1. amorphous SiO2 with 4.1 F per nm², ligand transfer F* + GaCl3 → Cl* + GaFCl2, which hands Cl to a top Si atom (originally bonded to 3 O and 1 F), 1.45 nm² cell: rev-vdW-DF2//r2SCAN+rVV10 (remark: not checked against measurements; one patch of a glass that a learned potential made; the surface is metastable, as it has a lower form) ΔE_ads before reaction (negative if bound) -0.53 eV, energy of the separated products relative to the separated reactants 0.86 eV, E(adsorbed products) − E(separated reactants) 0.18 eV, energy of the desorbed gaseous product relative to its adsorbed state 0.69 eV